Calculated properties

PET-OMat-S (machine-learned potential) gives the point defect Pt_{Ni} in rhombohedral Ni2Ti2Zn3 (space group R-3m) (1 of 8 replaced) a substitutional energy of -0.92 eV.
r²SCAN-L predicts that the point defect Bi_{Sn} in rhombohedral Sb2SnTe4 (space group R-3m) (1 of 4 replaced) (remark: doubtful: it includes the strain energy of another functional's geometry) has a substitutional energy of 0.63 eV.
LDA predicts that monoclinic MgRhZn (space group Pm) has a DOS within ~0.4 eV of EF of 0.270 states/eV per atom.
r2SCAN gives monoclinic N7Nb3Ti4 (space group C2/m) a DOS within ~0.4 eV of EF of 0.379 states/eV per atom.
HSE06 gives the (010) facet of monoclinic C3La2MoW (space group Cm) (8.5 Å thick film) a computed bandgap energy of 0.00 eV.
r2SCAN predicts that Ni substituting for Pd (next to 4 Hf and 8 Pd) in HfPd6Al (space group P4/mmm) (1 in 24) has a lattice parameter a of 3.932 Å, a cell parameter along the c axis of 7.780 Å, a doped-site bond distance d_avg, averaged over the 12 nearest neighbours of 2.759 Å and a relative change in volume per atom of -0.810 %.
r2SCAN predicts that a neutral Pd interstitial in NaPdTl2F6 (space group I4/mmm) (30-atom cell, from the pure elements) has a defect formation energy of 1.54 eV.
r2SCAN predicts that the (110) surface of YInBi2 (space group P4/mmm) (11.8 Å film) has a DOS within ~0.2 eV of EF of 0.503 states/eV per atom.
PBEsol predicts that the (010) surface of Bi3SbTe2 (space group C2/c) (13.9 Å film) has a computed bandgap energy of 0.00 eV.
r²SCAN+SOC predicts that SrPtZn (space group Pnma) has a ΔEf of -0.73 eV/atom.
N12-SX predicts that the (110) surface of NiTaO4 (space group I41md) (4.6 Å film) has an EA of 5.72 eV.
PBEsol gives Ge substituting for As in Sr3As2 (space group P-3m1) (1 in 12) (remark: doubtful: the moment doesn't fit the electron count, so bands are partly filled on this k-mesh) a net magnetic moment of the simulation cell (spin only) of 0.889 Bohr magnetons and a maximum site-projected spin moment of 0.177 Bohr magnetons.
HSEsol predicts that the point defect v_{Ta}^0 in trigonal Pt2S3Se3Ta (space group P3m1) (36-atom simulation cell) has a DOS within ~0.4 eV of EF of 0.189 states/eV per atom.
HSE12s gives the (101) facet of tetragonal Ge3Ti4V (space group I4/mcm) (8.8 Å thick film) (remark: doubtful: it includes the strain energy of another functional's geometry) a surface formation energy of 2.09 J m⁻².
r2SCAN predicts that the (001) facet of monoclinic MgSn2 (space group C2/m) (8.6 Å thick film) has a surface formation energy of 0.30 J m⁻².
r²SCAN+D3(BJ)-ATM+SOC gives a 2D sheet of rhombohedral Ag2Cl6Rh (space group R-3) (2 monolayers) a DOS within ~0.2 eV of EF of 1.232 states/eV per atom.